Calculated properties

crystal & system & theory & remark & stable charge with the Fermi level at the VBM of amorphous HfO2 [e] & stable charge with the Fermi level at the CBM of amorphous HfO2 [e] \\
\hline
V_O + NH complex near the a-HfO$_{2}$/a-Al$_{2}$O$_{3}$ interface & a-Al$_{2}$O$_{3}$ side of interface 1, d = 0.1 Å & TASK & one site in one model; shallow levels aren't counted; the passivant doesn't stay bonded at the defect; includes a wider rearrangement of the stack; a more oxidized form may be more stable & 6 & -2 \\
Nb on Hf's site near the interface of amorphous HfO2 on amorphous SiO2 & 0.2 Å into the amorphous HfO2 from interface 2, at a site bonded to 7 O & HISS & one site in one model; shallow levels aren't counted; includes a wider rearrangement of the stack & 1 & -4 \\